Computed values

gaseous Bi(vinyl)3, name: trivinylbismuth
functional: B2GP-PLYP-D3(BJ)//ωB97X-D3(BJ)
remark: not checked against measurements
vertical ionization potential: 8.39 eV
adiabatic IE: 7.93 eV